{"compound": "BaTiP2", "space_group": "R-3m", "method": "DFT (PBEsol)", "volume [Å³/atom]": 21.7}
{"compound": "Ag2Al", "space_group": "Cmmm", "method": "DFT (r2SCAN)", "maximum first-shell Al–neighbour separation r_max [angstrom]": 2.974}